| formula | space group | theory | θD from the mean sound velocity [K] | expt. |
|---|---|---|---|---|
| marcasite-type ruthenium diarsenide | - | r²SCAN+rVV10 | 491.8 | - |
| Hg₃S₂Te | I-4m2, tetragonal | WC | 149.1 | - |
| InAl₂AsSb₂ | Cm, monoclinic | MACE-MPA-0 (machine-learned potential) | 239.3 | - |
| ordered Sc₀.₇₅Ga₀.₂₅N | R-3m, rhombohedral | PBE | 713.4 | - |
| GaBNP | P3m1, trigonal | PBEsol | 752.5 | - |
| ordered Sc₀.₅In₀.₅N | P-4m2, tetragonal | PBEsol | 395.7 | - |
| Cd₃S₂Se | Imm2, orthorhombic | revPBE+D3 | 175.1 | - |
| iron(II) fluoride | P4₂/mnm, tetragonal | PBEsol | 405.2 | Debye temperature = 298 K |
| ordered Cd₀.₅Zn₀.₅Te | P3m1, trigonal | PBEsol | 184.5 | - |
| MgZn2S2Se | P3m1 | revPBE | 310.0 | - |
| Y₃GaN₄ | Cmmm, orthorhombic | PBEsol | 538.6 | - |
| sodium lanthanum titanate | Pmm2, orthorhombic | LDA | 657.9 | - |